At the rev-vdW-DF2 level, the reaction HCOOH* → HCO* + OH* on Ru(10-15) precovered with 1.2 dmbd per nm² (1.69 nm² cell, dmbd: 2,3-dimethylbutadiene) (remark: this method missed its lab check on clean surfaces' barriers; an adsorbed state may be short-lived) shows a transition-state energy relative to the adsorbed reactant of 0.42 eV. According to r2SCAN+rVV10//rev-vdW-DF2, bond scission in CoCl₂* yielding CoCl* + Cl* on Si-terminated CoSi₂(111) after adsorption of an additional 16.1 Si atoms nm⁻² (simulation cell of 1.12 nm² in the surface plane) (remark: the same calculation in rev-vdW-DF2 missed its lab check on clean surfaces' barriers; it may split as it lands) has a transition-state energy relative to the adsorbed reactant of 0.92 eV. According to RPBE//rev-vdW-DF2, the reaction MoH2Cp2* → MoH2(cyclo[CCHCHCHCH])(Cp)* + H* on Mo(321) precovered with 6.6 CO per nm² (simulation cell of 1.67 nm² in the surface plane) (remark: an adsorbate's ring lies on the surface, and has nearly left its metal; the barrier may be too low, as DFT didn't follow the whole path; DFT didn't follow the whole path) has a transition-state energy relative to the adsorbed reactant of 1.18 eV. According to RPBE//rev-vdW-DF2, the reaction Hf(CH3O)(MeCp)2(CH3)(NH2)* → Hf(CH3O)(MeCp)2(NH2)* + CH3* on Hf/N-terminated HfN(100) (remark: only an estimate, as no saddle converged) has a transition-state energy relative to the adsorbed reactant of 0.53 eV. At the rev-vdW-DF2 level, the elementary step N₂O* → N₂* + O* on CO-covered Ir(111) with 7.8 preadsorbed CO per nm² (simulation cell of 1.03 nm² in the surface plane) (remark: this method missed its lab check on clean surfaces' barriers; the layer rearranges into a higher form than its reference, and a lower one may exist) shows a transition-state energy relative to the adsorbed reactant of 0.01 eV. At the rev-vdW-DF2 level, the reaction Pt(CH2CHCH2)2* → Pt(CH2CHCH2)(CH2CHCH)* + H* on Si-terminated PtSi(011) (axes b < a < c) precovered with 2.5 H per nm² (simulation cell of 1.58 nm² in the surface plane) (remark: this method missed its lab check on clean surfaces' barriers; the barrier may be too low, as DFT didn't follow the whole path) shows a transition-state energy relative to the adsorbed reactant of 0.90 eV, an Ea,app (from the gas-phase reactant) of -2.86 eV and a ΔETS relative to the clean surface (gas-phase reference for both) of 0.05 eV. According to rev-vdW-DF2, the reaction AlI* → Al* + I* on Al/Cu-terminated θ-CuAl2(101) (remark: this method missed its lab check) has a transition-state energy relative to the adsorbed reactant of 0.21 eV and an Ea,app (from the gas-phase reactant) of -1.80 eV. At the RPBE//rev-vdW-DF2 level, SiH₂I₂* → SiHI₂* + H* on Cl-precovered Ni/Si-terminated NiSi(111) (6.9 Cl/nm²) (simulation cell of 1.16 nm² in the surface plane) (remark: it may split as it lands; the reactant is unbound in this method, so this means little) shows a transition-state energy relative to the adsorbed reactant of 1.69 eV. At the RPBE//rev-vdW-DF2 level, the reaction CHCHCCHC* → CHCHCCH* + C* on Al-terminated NiAl(100) shows a transition-state energy relative to the adsorbed reactant of 1.27 eV. At the rev-vdW-DF2 level, the reaction CH3CH* → CH3C* + H* on Rh(100) (remark: this method missed its lab check) shows a transition-state energy relative to the adsorbed reactant of 0.03 eV. According to optB88-vdW//rev-vdW-DF2, the reaction Ru(C6H6)(chd)* → Ru(cyclo[CH2CHCHCHCHCH])(C6H6)* + H* on Al-terminated RuAl(100) precovered with 22.3 Ru per nm² (1.61 nm² cell, chd: 1,3-cyclohexadiene) (remark: the same calculation in rev-vdW-DF2 missed its lab check on clean surfaces' barriers; the surface itself rearranges; an adsorbate's ring lies on the surface, and has nearly left its metal; it may split as it lands; the barrier may be far too high, as the path may not begin at the reactant's lowest pose; the saddle has no imaginary mode on a rigid slab; the program warned about an electronic state; the search may have missed a lower arrangement of the layer; DFT didn't follow the whole path) has a transition-state energy relative to the adsorbed reactant of 1.44 eV. According to RPBE//rev-vdW-DF2, the reaction SiBr3N(CH3)2* → SiBr2N(CH3)2* + Br* on Si-terminated HfSi(210) (axes b < c < a) (remark: the saddle is mainly another motion than the bond's breaking; the reactant is unbound in this method, so this means little) has a transition-state energy relative to the adsorbed reactant of 0.38 eV.